Q: What does SevenNet-l3i5 (machine-learned potential) give for hexagonal HfTaN2 [P-6m2, hexagonal]?
A: The energy of formation is -1.5 eV per atom.

Q: What does DFT-PBE give for cubic ordered MgTe0.25Se0.75 [P-43m, cubic]?
A: The energy of formation is -1.1 eV per atom.

Task: estimate the WC result for tetragonal ZrNbN2 [P4/mmm, tetragonal].
Answer: energy of formation -1.6 eV per atom

Task: estimate the AM05 result for cubic perovskite BaTiO3 (started as Pm-3m) (remark: doubtful: it includes the strain energy of another functional's geometry).
Answer: energy of formation -3.1 eV per atom
In experiments on BaTiO3 (P4mm), the formation enthalpy is -394.8 kcal/mol, or -3.424 eV/atom.